DFT results

MgAu2Ga (space group P63/mmc) | DFT-r2SCAN | E_f: -0.45 eV atom⁻¹
cubic CaMg2La (space group Fm-3m) | DFT-r2SCAN | E_f: -0.12 eV atom⁻¹